{"formula": "BaMg6Zn4", "sg": "P-6m2, no. 187", "case": "neutral Mg self-interstitial, 33-site supercell", "xc": "DFT-LDA", "density of states within about 0.4 eV of the Fermi level [states/eV per atom]": 0.374}